At the HSE06 hybrid DFT level, interstitial H (charge 0; as H on metal; nearest metals Zn at 1.8 Å, In at 2.2 Å, In at 3.0 Å, Zn at 3.1 Å and Zn at 3.3 Å) in amorphous InGaZnO4 of low density (5.53 g/cm³) (remark: not checked against measurements; a learned potential made the glass; the structure isn't a minimum in HSE06) shows an energy relative to the mean of the two neighbouring charge states (positive if this form is never stable, counting only the hydride at -1) of 2.34 eV.